Simulation summary

Q: What does DFT-HSE06 give for silicon-site arsenic (As_Si) in β-C2S?
A: The trap level E_t − E_v (-1/+1) is 3.91 eV and the trap depth E_c − E_t (-1/+1) is 2.73 eV.

Q: What does r2SCAN with HSE06 band edges give for interstitial O in BeO (P42/mnm) (in the growth that favours it most)?
A: The E_f(q = +3, E_F = E_VBM) is 3.84 eV, the E_f(q = +2, E_F = E_VBM) is 3.45 eV, the E_f(q = +1, E_F = E_VBM) is 3.22 eV, the E_f(q = 0, E_F = E_VBM) is 4.31 eV, the E_f(q = -1, E_F = E_VBM) is 8.91 eV and the E_f(q = -2, E_F = E_VBM) is 13.55 eV.

Q: What does DFT-r2SCAN give for the (001) face of lanthanum ruthenium silicide La3RuSi3 (C2/m, No. 12) (LaSi termination above La)?
A: The surface energy is 0.86 J/m².

Q: What does DFT-r2SCAN give for the (100) C15 HfZn2 surface (Fd-3m, No. 227) (a half-occupied layer of Hf termination above 2 Zn)?
A: The direction-averaged surface stress (tensile positive) is 1.5 N/m.